DFT results

| formula | space group | system | theory | D(E) averaged from about 0.4 eV below to about 0.4 eV above EF [states/eV per atom] |
|---|---|---|---|---|
| trigonal W4NbCN4 | P3m1 | P_N defect (site 3 of 4), P doping level: 8.33% | HISS | 0.298 |
| Mg2Cu3Zn | P63/mmc | Al substituting for Zn, 1 in 6 | r2SCAN | 0.316 |